Within r2SCAN, Ta segregated at the Σ7 (21-30)[0001] symmetric tilt grain boundary in hcp Ru (Ru substitutional site, 2.7 Å off the boundary plane, 1 solute/0.61 nm²) (remark: this method missed its lab check) is found to have a segregation energy from a substitutional site in bulk Ru (negative if bound) of -0.59 eV.
Ti-segregated Ru(0001)/TiN(001) coincidence interface (substituting on the most open Ru site, one solute atom per 1.01 nm², matched at 16:11 surface cells, rotated by 4.3°, TiN strained by 3.1% and -0.2%) was studied in r2SCAN (remark: not checked against measurements; an idealized interface, with no sites tried inside the TiN), where its segregation energy from a substitutional site in bulk Ru (negative if bound) equals -0.48 eV.